Simulation summary

When Hf2NbSi (space group P4/mmm, tetragonal) is calculated with MS-B86bl, the volume is 18.3 Å³ per atom.

When Ti4WZn3 (space group P4/mmm, tetragonal) is calculated with DFT (PBEsol), the volume is 15.2 Å³ per atom.

We ran MS2 on ZrZnPb2 (space group P4/mmm) (at 1.5 GPa) (remark: doubtful) and found that its mean magnitude of the group velocity on the Fermi surface is 6.118 10⁵ m/s.

We ran optB86b-vdW on Nb3S8W (space group C2/m, monoclinic) and found that its calculated band gap is 0.00 eV.

We ran HSE06 hybrid DFT on CdP2 (space group P-3m1) (remark: doubtful: it includes the strain energy of another functional's geometry) and found that its ΔEf is 0.10 eV/atom.

We ran r2SCAN meta-GGA on AgCuIn2Te4 (space group I-42m, tetragonal) (under biaxial strain of -1% in the (001) plane) and found that its strain-induced change in total energy is 1.025 meV/atom and its average in-plane stress (tensile positive) is -0.518 GPa.

We ran r2SCAN meta-GGA on SrPb5Te6 (space group C2/m) (at 3 GPa) and found that its low-frequency dielectric constant is 75.7.

When CdHgS2 (space group R3m, rhombohedral) (under 1.5 GPa pressure) is calculated with r2SCAN meta-GGA, the calculated band gap is 0.48 eV.

When Ag4Mg2Sr (space group I4/mmm, tetragonal) is calculated with r2SCAN meta-GGA (remark: doubtful), the D(E) averaged from about 0.2 eV below to about 0.2 eV above EF is 0.326 states/eV per atom.

We ran DFT-LDA on AgBaO2 (space group P4/mmm, tetragonal) and found that its D(E) averaged from about 0.2 eV below to about 0.2 eV above EF is 0.184 states/eV per atom and its mean magnitude of the group velocity on the Fermi surface is 7.270 10⁵ m/s.

We ran DFT-LDA on CoPd3 (space group P4/mmm) (+1% biaxial strain in the (001) plane) (remark: doubtful) and found that its strain-induced change in total energy is 1.928 meV/atom.

We ran DFT (PBEsol) on SiTaTi (space group Fmmm, orthorhombic) (remark: without LO-TO splitting) and found that its highest Γ-point phonon frequency is 448 cm-1.

We ran DFT (PBEsol) on AsCa4P2Rb (space group P4/mmm, tetragonal) and found that its volume is 33.2 Å³ per atom.

When As2H3Li3 (space group Pm, monoclinic) is calculated with DFT (PBEsol), the ΔEf is -0.27 eV/atom.

We ran r2SCAN meta-GGA on Ag4CuIn3 (space group P-6m2, hexagonal) and found that its mass per unit volume is 8.871 g/cc, its avg. NN distance rNN is 2.857 angstrom, its length of lattice vector a is 3.055 angstrom, its c-axis length is 19.44 angstrom and its mean distance d_avg of the 12 nearest atoms from the Cu site is 2.859 angstrom.

When O8SnZn6 (space group Fm-3m, cubic) is calculated with optPBE-vdW, the calculated band gap is 0.97 eV.